Simulation summary

Task: estimate the DD-PBE0 on HSE06 geometries result for Hf on Si's site next to a vacancy of O in α-quartz SiO2 (P3221) (charge -1, spin 1/2, about C1 symmetry, nucleus: O with 2 Si at 1.59 to 1.68 Å, 3.82 Å from the atom with the most spin) (remark: a lower, rearranged state exists).
Answer: isotropic ¹⁷O hyperfine coupling a -23.9 MHz, axial ¹⁷O hyperfine coupling b (A∥ = a + 2b) -2.14 MHz, quadrupole coupling eQVzz/h of ¹⁷O -5.00 MHz and net spin on the atom (in its Voronoi cell) 0.021 electrons